Calculations on the reaction Si2Cl6 → Si2Cl5* + Cl* at a full inhibitor layer of butanethiol (bound by BuSH → C4H9S* + ½ H2; 6.1 per nm²) on bare W(110) (1.48 nm² cell, gas at 10 Pa) with transition-state theory on optB88-vdW//r2SCAN+rVV10 (remark: not checked against measurements; from a constrained structure, not a true saddle; the inhibitors move aside, over an unknown barrier; with estimated vibrations) yield a log10 of the rate constant of the reaction from the adsorbed state in s⁻¹ (400 °C) of -41.7.
With transition-state theory on r2SCAN+rVV10, we obtain for the reaction Ta(NtBu)(NMe2)3 → Ta(NtBu)(NMe2)2* + NMe2* (Ta(NtBu)(NMe2)3 = (tert-butylimido)tris(dimethylamido)tantalum) at a full inhibitor layer of (dimethylamino)trimethylsilane (bound by SiMe3(NMe2) → SiC5H14N* + ½ H2; 1.9 per nm²) on Ru (0001), bare (10 Pa gas pressure, 1.57 nm² cell) (remark: not checked against measurements; from a constrained structure, not a true saddle; the inhibitors move aside, over an unknown barrier; with estimated vibrations) a log10 of the rate constant of the reaction from the adsorbed state in s⁻¹ (250 °C) of -12.1.
Calculations on the reaction O-[C6H15Si]* + HfCl4 → O-HfCl3* + [C6H15Si]Cl at a full inhibitor layer of butyl(dimethylamino)dimethylsilane (bound by SiMe2(nBu)(NMe2) + H* → SiC6H15* + C2H7N; 2.5 per nm²) on amorphous HfO2 with 6.7 OH per nm² (1.19 nm² cell, gas at 10 Pa) with transition-state theory on rev-vdW-DF2//r2SCAN+rVV10 (remark: not checked against measurements; one patch of a glass that a learned potential made; with estimated vibrations) yield a log10 of the rate constant of the reaction from the adsorbed state in s⁻¹ (250 °C) of -9.4.